Simulation summary

N12 run on tetragonal PtAu5Ag4 in P4/mmm, (101) facet, 11.3-Å-thick slab finished: electron work function = 4.35 eV
DFT-HSE06 run on TiNb2Ga2, (100) film, about 14 Å thick (on the ordered crystal's own axes) (remark: doubtful: the cells may be in different spin or electronic states, so their differences needn't come from the stated change) finished: electron work function = 3.88 eV